DFT results

formula & case & theory & remark & result \\
\hline
clean β-Si$_3$N$_4$(10$\bar{1}$0) with an adsorbed N atom & 0.76/nm² coverage & ωB97M-V//r2SCAN+rVV10 & not checked against measurements; a bond of the surface opens & adsorption energy (negative if bound) -3.26 eV; adsorption energy (against half a free N2 molecule) 1.75 eV \\
bare (10$\bar{1}$0) surface of GaN & gain peak (mostly the rock of CH3 bonded to N; the 4th highest in wavenumber of 4 such) in the infrared difference spectrum (after less before, reacting groups only, field normal to the surface, 20 cm-1 line width) of the step Hf(NMe2)4 → Hf(NMe2)3* + NMe2*, 1.0 nm² surface cell & r2SCAN+rVV10 & not checked against measurements; the product may have lower forms & infrared intensity gained (per cell, as that of one line of the same height) 1.3 km/mol \\